| Crystal | Symmetry | Case | Method | Result |
|---|---|---|---|---|
| MnCd3Te4 | R3m | ferromagnetic (10-10) planes stacked antiferromagnetically | LDA | largest atomic spin magnetic moment 4.347 μB |
| InPt4Fe3 | Pmmm | - | LDA | atomic volume 14.0 A^3/atom |
| hexagonal dilithium peroxide | - | - | PBEsol | lowest ω_opt(Γ) (< 0 if imaginary) 134.4 1/cm; mean electronic dielectric constant ε_∞ 3.209; mean long-wavelength refractive index 1.792; birefringence n_∥ − n_⊥ relative to the optic axis 0.335 |
| BiInS3 | R3m | - | r2SCAN+D4 | E_form -0.62 eV atom⁻¹ |
| Al4Au3Ba2As | P-4m2 | - | r2SCAN+SOC | E_form -0.68 eV atom⁻¹ |
| TaCs3SeTe3 | R3m | - | revM11 | calculated bandgap 6.57 eV |
| Pt5Fe | C2/m | (100) in-plane biaxial strain of -1% | PBEsol+DMFT | maximum PM-phase persistent d-shell moment 2.823 μB; largest instantaneous d-shell magnetic moment 2.973 μB |
| ordered W0.75Mo0.25O3 | I4mm | (110) in-plane biaxial strain of +2% | PET-MAD-S 1.6 (machine-learned potential) | strain energy E_s 6.347 meV per atom; avg. in-plane stress (+ = tension) 3.580 GPa |